First-principles data

HSE06 ΔSCF on r2SCAN geometries run on amorphous In-Ga-Zn-O (In:Ga:Zn = 3:1:1), hydroxyl's O at interstitial H (charge +1) (remark: a learned potential made the glass; without the cell's charged background, about 0.2 eV higher per unit of positive charge; some sites include a lasting rearrangement of the glass) finished: O 1s BE shift vs. the defect-free film's O mean (average of 16 sites) = 1.62 eV, O 1s core-level binding energy shift relative to the O average in the defect-free film (minimum over 16 sites) = 0.59 eV, shift in O 1s core-electron binding energy (ΔCEBE) from the O average of the film without defects, maximum of 16 sites = 2.05 eV
r2SCAN+rVV10 run on polar orthorhombic (Pca21) Hf₀.₅Zr₀.₅O₂ with Al on 6.25% of the cation sites and compensating vacancies on 1.56% of the O sites, (001) film at -2% biaxial strain, one quasi-random Hf15Zr15Al2O63 cell finished: effective coordination number (ECN) of O = 3.3, mean bond length around O = 2.102 Å
r²SCAN run on Cu (space group Fm-3m), cleavage through a sheet of Sb on Cu sites in the (100) plane, 3.92 Sb per nm² or 1 per 4 primitive cells of the plane, neutral cell, cut between atomic planes 1.79 Å apart (remark: not checked against measurements) finished: change in unrelaxed cleavage energy per Sb atom with respect to the pristine crystal = -1.45 eV, ideal cleavage strength (rigid separation) = 17.9 GPa, change in peak cohesive stress (σ_max − σ_max,pure)/σ_max,pure = -24.0 %
RPBE run on S solute at the Σ19 (116)/[11̄0] symmetrical tilt grain boundary of bcc Mo, one solute atom per 0.61 nm² (remark: only its sign in r2SCAN was checked against measurements) finished: Rice-Wang ΔW_sep per solute, no solute migration to a better surface site after cleavage (< 0 embrittling) = -1.18 eV
PBEsol on r2SCAN geometries run on Ti at an W site in a-W₂N, mean over sites (remark: not checked against measurements; a learned potential made the glass; some hops don't start from their lowest state; sites were chosen for an easy hop of the host's atom) finished: Em into a neighbouring V_W = 0.84 eV
HSE run on HfOsSi (space group P-62m), r2SCAN structure finished: (ρ₀λ)_a, constant mean free path = 39.1 ×10⁻¹⁶ Ω m², resistivity–mean free path product for transport along c, constant-λ approximation = 7.01 ×10⁻¹⁶ Ω m², ρ·λ (constant-MFP model, with ρ taken as 3/Tr σ) = 15.5 ×10⁻¹⁶ Ω m²
a collision-limit estimate on PBE0-D3(BJ) run on gas-phase reaction BCl3(PMe3) → BCl3 + PMe3 (remark: not checked against measurements) finished: log10 of the upper limit to the high-pressure-limit rate constant (s⁻¹) at 200 °C = 3.5, log10 of the upper limit to the high-pressure-limit rate constant (s⁻¹) at 300 °C = 6.1, log10 of the upper limit to the high-pressure-limit rate constant (s⁻¹) at 400 °C = 7.9
HSE run on a Ge dangling bond (backed by two Ge and one O) with added F near the interface of SiO2 on Ge(001), 0.6 Å into the Ge from interface 1 (remark: one site in one model) finished: net spin magnetic moment in charge state 0 = 0.00 μ_B, shortest interatomic distance from the F atom to a bonded neighbour, Ge, charge state 0 = 1.759 Å, IAO atomic charge of F for the defect in charge state 0 = -0.54 e
HSE06-D3(BJ)//r2SCAN+rVV10 run on methylated amorphous SiO₂ with 2.8 × 10¹⁴ Si-CH₃/cm² and 1.4 × 10¹⁴ OH/cm² (SiOCH model), reaction acetone → C3H6O(CH3)* (in which the surface's Si-C bond parts, with what it took from the surface in brackets), 1.45 nm² cell (remark: not checked against measurements; one patch of a glass that a learned potential made; the slab may have a lower form) finished: final-state energy with products adsorbed, relative to reactants at infinite separation = -1.52 eV
r²SCAN run on tetragonal tungsten disilicide (space group I4/mmm, #139), C11b structure, in compression along [100], other stresses relaxed (remark: past the first instability in r2SCAN) finished: true compressive stress at 12% compression = 52.3 GPa, true compressive stress at 14% compression = 57.4 GPa, true compressive stress at 14.5% compression = 57.3 GPa
r2SCAN+rVV10 run on bare Ru(0001) following chlorine adsorption, 4.0 × 10¹⁴ cm⁻² Cl added, removal of one surface atom as Ru(g), 0.76 nm² cell (remark: not checked against measurements; an upper bound) finished: energy cost of removal at the easiest site found, with any ligands abstracted from the surface = 8.25 eV
r2SCAN with semicore states run on low-density amorphous InGaZnO₄ (4.75 g/cm³), Ga atom (bonded to 4 O at 1.83 to 1.90 Å) (the lower in coupling of 2 such), defect-free, quenched sample 3 (remark: such values missed their lab check; a learned potential made the glass) finished: NQCC C_Q for Ga-71 = -19.5 MHz
HSE run on an O vacancy with added S near the interface of amorphous Al2O3 on amorphous InGaZnO4, 0.6 Å into the amorphous Al2O3 from interface 1 (remark: one site in one model; a lower structure may be missing; includes a wider rearrangement of the stack; not checked against measurements) finished: energy required to remove the S atom to a free neutral atom at fixed defect charge +2 = 0.90 eV
r2SCAN-D4//ωB97X-D3(BJ) run on gas-phase dissociative electron attachment e⁻ + SiH2(NEt2)2 → SiH(NEt2)2 + H⁻ (remark: not checked against measurements) finished: thermodynamic threshold energy at 0 K = 3.03 eV
RPBE//r2SCAN+rVV10 run on Ge(100)-(2×1), with one Cl on each dimer atom, etch step (*Ge)GeCl3 → *GeCl + GeCl2(g) (GeCl2 leaving; once the site has reacted with 2 Cl2), 1.28 nm² cell (remark: r2SCAN+rVV10 missed its lab check on desorption; includes the strain of a crowded layer) finished: ΔEr for forming the separated products = -1.27 eV, product desorption energy = -0.56 eV
B2GP-PLYP-D3(BJ)//ωB97X-D3(BJ) run on gas-phase dissociative electron attachment e⁻ + ScCl3(OMe2) → ScCl2(OMe2)⁻ + Cl (remark: not checked against measurements; a ground state's spin is unsure) finished: thermodynamic threshold energy at 0 K = 5.31 eV